compound  system  functional  remark  thermochemical onset at 0 K [eV]
the gas-phase dissociative ionization e⁻ + IrCp(vtms)(CO) → Ir(vtms)(CO) + Cp⁺ + 2 e⁻  vtms: vinyltrimethylsilane  B2GP-PLYP-D3(BJ)//ωB97X-D3(BJ)  not checked against measurements  12.52
gas-phase dissociative electron attachment e⁻ + BCl2(hfac) → BCl(hfac) + Cl⁻  hfac: hexafluoroacetylacetonato  B2GP-PLYP-D3(BJ)//ωB97X-D3(BJ)  not checked against measurements  -0.90
gas-phase dissociative electron attachment e⁻ + MoMe6 → MoMe5⁻ + CH3  -  CCSD(T)//ωB97X-D3(BJ)  not checked against measurements  -0.10
gas-phase dissociative electron attachment e⁻ + GaCp3 → GaCp2 + Cp⁻  -  ωB97M-V//ωB97X-D3(BJ)  not checked against measurements  0.74
the gas-phase dissociative electron attachment e⁻ + AlCl2(StBu) → AlCl(StBu)⁻ + Cl  -  CCSD(T)//ωB97X-D3(BJ)  not checked against measurements  2.91
gas-phase dissociative ionization e⁻ + Zr(NCO)(NMe2)3 → Zr(NCO)(NMe2)2⁺ + NMe2 + 2 e⁻  -  PBE0-D3(BJ)//ωB97X-D3(BJ)  not checked against measurements  9.55
gas-phase DEA to Co(allyl)(CO)2 giving Co(CO)2 + allyl⁻  -  CCSD(T)//ωB97X-D3(BJ)  not checked against measurements; some of this molecule's thresholds have a large triples correction  2.61
the gas-phase dissociative electron attachment e⁻ + BCl2(NC4H8) → BCl2 + NC4H8⁻  ligand: pyrrolidino  CCSD(T)//ωB97X-D3(BJ)  not checked against measurements  4.82
gas-phase dissociative ionization e⁻ + SeMe(NEt2) → Se(NEt2) + CH3⁺ + 2 e⁻  -  r2SCAN-D4//ωB97X-D3(BJ)  not checked against measurements  12.09
gas-phase dissociative ionization e⁻ + As(SMe)3 → As(SMe)2⁺ + SMe + 2 e⁻  -  B2GP-PLYP-D3(BJ)//ωB97X-D3(BJ)  not checked against measurements  9.19
the gas-phase dissociative ionization e⁻ + Zr(SMe)4 → Zr(SMe)3 + SMe⁺ (rearranged) + 2 e⁻  -  B2GP-PLYP-D3(BJ)//ωB97X-D3(BJ)  not checked against measurements  11.72
gas-phase ion-pair formation e⁻ + PtCpMe3 → PtCpMe2⁺ + CH3⁻ + e⁻  -  B2GP-PLYP-D3(BJ)//ωB97X-D3(BJ)  not checked against measurements  9.17